First-principles data

* PdPtNi2 in No. 65, on the lattice of FePtNi2: DFT (LDA) average DOS within approximately ±0.2 eV of the Fermi level 1.612 states/eV per atom, Fermi velocity averaged over the Fermi surface 2.610 10⁵ m/s, spin polarization near the Fermi level -51.49 %, maximum site-projected spin moment 0.638 μ_B
* LaAg5 in P6/mmm: DFT-PBEsol density of states at the Fermi energy 0.518 states/eV per atom